crystal, symmetry, case, method, remark, result
near-surface O diffusion into the Sc-terminated ScSi(010) slab, -, "axes c < a < b, 1.7 O atoms/nm², from its most stable site up to 2.15 Å deep to that 2.15 to 4.3 Å deep", BEEF-vdW on rescaled rev-vdW-DF2 geometries, "not checked against measurements; run without spin, though it may be magnetic", "effective barrier for the overall process, ZPE not included 0.33 eV"
SiH(CH3)3 adsorbed on Ir(111) precovered with 2.5 Me-amd per nm², -, "1.61 nm² cell, Me-amd: N,N'-dimethylacetamidinate", rev-vdW-DF2, -, longest carbon-silicon bond length in the adsorbate 1.89 Å; d_Si–H of the adsorbed species 1.51 Å
zinc-blende ZnS, F-43m, "Cu on Zn's site, net spin 1 μB at charge 0 and 0 μB at charge -1", DD-r²SCAN, such values missed their lab check, "vertical emission energy for radiative capture of an electron by the defect in charge state 0 2.32 eV; E_opt (vertical), electron photoionization to the conduction band from charge -1 2.85 eV; vertical transition energy for radiative hole capture, initial charge state -1 1.08 eV; vertical optical transition energy for hole ionization at q = 0 1.61 eV"
near-interface O vacancy in interface model 2 of SiO2 on Si(001), -, "1.4 Å into the Si from interface 1, total charge 0, reaction: Si-Si + H2S → Si-SH + H-Si", RPBE, one path at one site in one model; may include a change elsewhere in the stack; not checked against measurements, ΔE‡ (forward) 1.04 eV; reverse barrier 1.55 eV; ΔE_rxn -0.51 eV
reaction Ni(CH2CHCH2)(Cp)* → Ni(CH2CCH2)(Cp)* + H* on Si-terminated NiSi2(111) precovered with 2.6 N(CH3)2 per nm², -, slab cell with a surface area of 1.15 nm², harmonic transition-state theory on RPBE//rev-vdW-DF2, "may be too fast, as any rise to the separated fragments isn't counted; the reactant is unbound in this method, so this means little", "log10(k1/s⁻¹), forward step, T = 200 °C -1.8; log10(k1/s⁻¹), forward step, T = 300 °C 1.0; log10(k1/s⁻¹), forward step, T = 400 °C 3.0"
an O vacancy near the interface of GeO2 on Ge(001) (model 2), -, "1.5 Å into the Ge from interface 1, total charge +1, reaction: Ge-H-Ge → Ge-Ge + H on a nearby anion", r²SCAN + transition-state theory with a kT/h prefactor, one path at one site in one model; the products have a lower arrangement; not checked against measurements, log10 of the ZPE-corrected reverse rate constant in s⁻¹ at 125 °C -2.6; log10 of the ZPE-corrected reverse rate constant in s⁻¹ at 400 °C 4.0
Mo, "Im-3m, cubic", "brittle cleavage along a (100) sheet of S solutes occupying Mo lattice sites, 1 S per 4 primitive in-plane unit cells (planar density 2.52 × 10¹⁴ cm⁻²), electrically neutral cell, fracture plane between layers initially 1.58 Å apart", r²SCAN+rVV10 on r²SCAN geometries, not checked against measurements; r2SCAN probably overstates the clean faces' magnetism, energy per unit cross-sectional area to cleave into two relaxed surfaces 6.23 J/m2
"N-substituted Si3Ge (P-4m2, 0.694% of Si atoms replaced, dopant density 2.5×10²⁰ cm⁻³)", -, "ordered alloy, periodic charge-neutral dopants, site bordering 4 Si, lattice of the undoped alloy from r2SCAN, site point group m, no spin-orbit coupling", LAK on r²SCAN geometries, not checked against measurements, ΔEV on doping (host-core aligned) -0.004 eV; spectral weight PKm(k) of the valence band edge state 94 %; N contribution to the valence band maximum 0.6 %; difference in valence band edge energy between spin channels (minority minus majority) -0.010 eV; host-core-aligned shift of the conduction band minimum (CBM) with doping 0.007 eV; CBM spectral weight 99 %
amorphous ternary oxide containing indium and gallium in a mole ratio of 1 to 2, -, "O atom (bonded to 3 Ga; 2.90 Å from the defect) at an O vacancy (charge 0; the missing O was bonded to 3 Ga; nearest metals Ga at 1.6 Å, Ga at 1.7 Å, Ga at 2.3 Å, Ga at 2.9 Å and Ga at 3.1 Å)", r2SCAN, such values missed their lab check; a learned potential made the glass, ¹⁷O quadrupolar coupling constant C_Q 5.53 MHz; η (EFG) 0.66
H-terminated 4H-SiC(000-1) (one H per surface C atom), -, "etch step (*Si)3CH + HF(g) → (*Si)3CF + H2(g) (HF replacing H), A_cell = 0.98 nm²", HSE06-D3(BJ)//r²SCAN+rVV10, not checked against measurements; on the hexagonally stacked one of this polytype's two terraces, energy change on adsorption of the intact reactant (negative if bound) -0.19 eV; energy of reaction for infinitely separated reactants and products 1.56 eV; adsorbed product complex energy with respect to the isolated reactants 1.48 eV; energy required to desorb the volatile reaction product 0.08 eV
polar orthorhombic (Pca21) HfO2 with Gd on 12.5% of the cation sites and F on 6.25% of the anion sites, -, "fully relaxed at zero stress, one Hf28Gd4O60F4 special quasirandom structure, uniform switching path that exchanges the polar and spacer layers", PBEsol, not checked against measurements; another path to the same state is lower, polarization reversal barrier 108.6 meV per formula unit
Si-H oxidation of SiH2(OH)-H by H2O2(aq), -, "with 3 extra water molecules treated explicitly, 1 mol L⁻¹ etchant, oxidation via a multistep mechanism", r²SCAN-D4/SMD//B3LYP-D4, this method missed its lab check, "free energy of the pre-reaction complex with respect to the isolated reactants at 25 °C 15.9 kJ/mol; Gibbs free energy of the intermediate (adduct) relative to the separated reactants at 25 °C 59.7 kJ/mol; free energy of the second transition state (H–O bond forming, Si–H and O–O bonds breaking, hydrogen transfer) with respect to the isolated reactants at 25 °C 70.3 kJ/mol; ΔG(separated reactants → product complex) at 25 °C -429.7 kJ/mol"
a single Ni adatom on Ru(0001) under 1.5% of biaxial compression, -, -, transition-state theory on PBEsol with r²SCAN+rVV10's prefactor, not checked against measurements, hopping rate per path in the easiest direction at 25 °C 4.1e+08 s⁻¹; hopping rate per path in the easiest direction at 100 °C 2.5e+09 s⁻¹; hopping rate per path in the easiest direction at 250 °C 2e+10 s⁻¹; hopping rate per path in the easiest direction at 400 °C 6.3e+10 s⁻¹
antipolar orthorhombic (Pbca) Hf0.5Zr0.5O2 with Ce on 12.5% of the cation sites, -, "clamped to the polar phase's (111) plane at 0% biaxial strain, in its own lowest orientation, one quasi-random Hf14Zr14Ce4O64 cell", LDA, not checked against measurements, energy relative to the polar orthorhombic Pca2_1 film -4.9 meV per formula unit
dangling-bond center P2O≡In• near the interface between Al2O3 and an In-terminated InP(001) substrate, -, "0.4 Å into the InP from interface 2, the lower cation-terminated (001) face of InP against Al2O3, total charge 0, reaction: In-H + H2O → In-OH + H2", r2SCAN, one path at one site in one model; an end point may not be fully relaxed; the path dips below its start; not checked against measurements, ΔE‡ (forward) 0.79 eV; ΔE_rxn -0.44 eV
SnO, "P4/nmm, tetragonal", "litharge structure, in tension along [001], other stresses relaxed", r²SCAN+rVV10, -, volumetric strain at a tensile strain of 1% 0.9 %; volumetric strain at a tensile strain of 2.5% 2.2 %; volumetric strain at a tensile strain of 5% 4.4 %; volumetric strain at a tensile strain of 5.6% 4.9 %; volumetric strain at a tensile strain of 6.2% 5.5 %; volumetric strain at a tensile strain of 7.5% 6.6 %
thermal ALD cycle Ti(CH3)Cl3 → purge → SiH3CH3 → purge for Ti5Si3 on the Si/Ti-terminated (0001) surface of Ti5Si3, -, "doses: 10 Pa for 2 s then 100 Pa for 10 s, with 5 s purges", a mean-field microkinetic model on RPBE//rev-vdW-DF2 (worse than guessing on published processes), "this model missed its lab check; growth from the precursor alone may be false; the model has no sink for the precursor's carbon, so any that stays limits growth; saturation is unsure, as dense layers rebuild the surface; no growth of Ti5Si3, with solid Ti8C5 favoured; that may be false, as this functional puts deposition too far uphill", net Si GPC at 200 °C 0.00 atoms/nm²; net Ti GPC at 200 °C 0.0055 atoms/nm²
F-terminated m-HfO2(-111) (18.3 F nm⁻²), -, "surface O atom (bonded to 3 Hf; 3.3 Å below the adsorbate-free surface's top heavy atom; one of 2 alike) beside intact adsorbed SiMe3(OMe), adsorbate coverage of 0.76 per nm²", r²SCAN ΔSCF on r²SCAN+rVV10 geometries, "its lab check passed, but had no case like this; the surface is metastable, as it has a lower form; a bond of the surface opens", "O 1s core-level binding energy (CLBE, from the surface's pre-adsorption vacuum level, aligned to one measured peak) 537.41 eV; binding energy offset of the oxygen 1s photoemission peak from the substrate's own peak -0.42 eV; ΔBE_initial(O 1s) vs. substrate peak -0.46 eV; final-state term of ΔEB(O 1s) relative to the substrate peak 0.04 eV"
amorphous Zr2Al2O7 network, -, "one Ne atom, most stable site in a single supercell, center 2.04 Å from the nearest unperturbed host atom, shortest guest–host distance d(Ne–O) = 2.46 Å", rev-vdW-DF2 on r²SCAN+rVV10 geometries, not checked against measurements; a learned potential made the glass; bonds of the glass change, "solution energy E_sol (gas-phase reference, negative = bound) 1.17 eV"
amorphous Si2N2O network, -, "reaction Si-N + CH3OH → Si-OCH3 + H-N of one molecule with one Si-N bond, cleavage of one typical 1.75 Å bond between the attacked Si (bonded to 1 O, 3 N) and N (bonded to 3 Si, at 87° and 134° to the cleaved bond)", r²SCAN on r²SCAN+rVV10 geometries, "barely checked against measurements; a learned potential made the glass; other bonds change too; probably about 0.2 eV too low, to judge by coupled cluster on molecules; the attacked bond doesn't fully break", saddle-point energy (isolated molecule + pristine glass taken as zero) 3.34 eV
C, "P6_3/mmc, hexagonal", "mode I cleavage on (11-20), graphite-like lattice", r²SCAN+rVV10, "this method missed its lab check; may depend on the slab's thickness; the clean faces are a reconstruction, which may need heat to form; leaves out plastic flow and lattice trapping", Griffith fracture toughness K_Ic (min. over crack front orientations) 0.99 MPa m^0.5; Griffith fracture toughness K_Ic (max. over crack front orientations) 2.76 MPa m^0.5
gas-phase reaction IrHBr2 → IrBr + HBr, -, -, transition-state theory on CCSD(T)//PBE0-D3(BJ), not checked against measurements; the saddle lies below the separated products; spin-orbit coupling is treated only roughly; the program warned about an electronic state, log10 of the high-pressure-limit unimolecular rate constant k∞ in s⁻¹ at 200 °C -11.5; log10 of the high-pressure-limit unimolecular rate constant k∞ in s⁻¹ at 300 °C -6.7; log10 of the high-pressure-limit unimolecular rate constant k∞ in s⁻¹ at 400 °C -3.2
tetragonal (P42/nmc) HfO2 co-doped with 6.25 at.% Ba and 12.5 at.% Nb (cation basis), -, "fully relaxed Hf26Nb4Ba2O64 supercell, one special quasi-random structure", LDA, "not checked against measurements; the tetragonal cell is distorted, and is tetragonal only on average", "pseudocubic lattice parameter, shortest axis 5.066 Å; pseudocubic lattice parameter bpc, with apc ≤ bpc ≤ cpc 5.066 Å; long-axis lattice parameter of the pseudocubic cell 5.225 Å"
tetragonal (P42/nmc) ZrO2 with La on 6.25% of the cation sites and W on 3.12% of the cation sites, -, "stress-free, one quasi-random Zr29La2WO64 cell", HSE06 on r²SCAN+rVV10 geometries, not checked against measurements, calculated band-gap energy (counting any defect levels) 4.48 eV
"slab model of the orthorhombic Pca21 HfO2 (100) surface (free-standing, 6 cation layers)", -, "polar axis along c, 1 × 2 lateral supercell, bare slab, 1 Si_Hf substitutionals per 51 Å² cell, dopants in the second cation layer", r²SCAN on r²SCAN+rVV10 geometries, the same calculation in r2SCAN+rVV10 missed its lab check; the doped film is only metastable; includes the doped film's leaving its phase with the dopants in the middle, segregation energy relative to the film center (negative = favorable) 0.182 eV per Si
O vacancy in the interfacial region of orthorhombic Hf0.5Zr0.5O2(100) on amorphous SiO2, -, within orthorhombic-phase Hf0.5Zr0.5O2 at a distance of 1.8 Å from interface 2, HSE06, one site in one model; shallow levels aren't counted, lowest-formation-energy charge state at the VBM of orthorhombic Hf0.5Zr0.5O2 2 e; favoured charge state with the Fermi level at the conduction band edge of orthorhombic Hf0.5Zr0.5O2 -2 e
amorphous ZrO2 network, -, "reaction Zr-O + H2S → Zr-SH + H-O of one molecule with one Zr-O bond, scission of a representative 2.04 Å bond, with 6 O around the attacked zirconium and 3 Zr around the leaving oxygen, whose other bonds lie 106° and 142° from it", r²SCAN on r²SCAN+rVV10 geometries, "barely checked against measurements; a learned potential made the glass; other bonds change too; probably about 0.2 eV too low, to judge by coupled cluster on molecules; the search is unsure in glasses with a metal; the attacked bond doesn't fully break", saddle-point energy (isolated molecule + pristine glass taken as zero) 3.34 eV; barrier height from the molecule's lowest-energy configuration adjacent to the bond 0.69 eV
missing nitrogen atom with 2 added hydrogen atoms near the interface of Si3N4 with the polar faces of GaN, -, depth 1.5 Å in a-Si3N4 from interface 1 with the Ga face (0001) of GaN, HISS, one site in one model; the passivant doesn't stay bonded at the defect; the defect moves or rebonds away from this site; the same calculation in HSE06 missed its lab check, (+3/+1) charge transition level above the VBM of GaN 1.49 eV
β-Si3N4, "P6_3/m, hexagonal", "Tc_Si defect, charge -2, spin 1/2, about C1 symmetry, nucleus: N with 2 Si at 1.64 to 1.65 Å and 1 Tc at 1.96 Å, 1.96 Å from the atom with the most spin", HSE06, -, p contribution to the site's PAW-sphere spin magnetisation 0.015 electrons
rutile-structured TiO2 with Ti-site co-substitution of 2 Ga and 1 W per 16-f.u. supercell, -, "most favourable arrangement found, vanishing stress tensor, Fmm2, reference rutile cell axes with a ≤ b", PBEsol on r²SCAN+rVV10 geometries, not checked against measurements, a-axis Born effective charge averaged over the Ti atoms 5.98 e; average Born effective charge of Ti along the b axis 5.98 e; mean Ti Born charge Z* parallel to the c axis 7.43 e; a-axis Born effective charge averaged over the Ga atoms 3.99 e; average Born effective charge of Ga along the b axis 3.99 e; mean Ga Born charge Z* parallel to the c axis 3.93 e
post-reaction complex of the ligand exchange SiH3N(CH3)2 + BBr3 → SiH2BrN(CH3)2 + BHBr2 in the gas phase, -, spin multiplicity 1, PBE0-D3(BJ)//ωB97X-D3(BJ), not checked against measurements, enthalpy at 298 K with respect to the infinitely separated reactants -151.8 kJ/mol
product complex for the gas-phase protonolysis reaction Rh(CH2CHCH2)3 + CH3CH2OH → Rh(CH2CHCH2)2(CH3CH2O) + CH3CHCH2, -, spin multiplicity 1, PBE0-D3(BJ)//ωB97X-D3(BJ), not checked against measurements, enthalpy at 298 K with respect to the infinitely separated reactants -2.9 kJ/mol